Simulation summary

alpha-quartz SiO2 [P3221], interstitial B, in its lowest form at each charge; hybrid DFT (HSE06) (remark: a doubtful state; energies and stresses disagree on it; not checked against measurements); pressure coefficient of the transition level's height above the valence band (+3/+1): 107 meV/GPa; pressure coefficient of the transition level's depth below the conduction band (+3/+1): -2 meV/GPa
hafnon (hafnium silicate), vacant Hf site, lowest formation energy configuration for each q; hybrid DFT (HSE06) (remark: a doubtful state; an unsure charge correction; not checked against measurements); pressure coefficient of the transition level's height above the valence band (-2/-4): 19 meV/GPa; pressure coefficient of the transition level's depth below the conduction band (-2/-4): 6 meV/GPa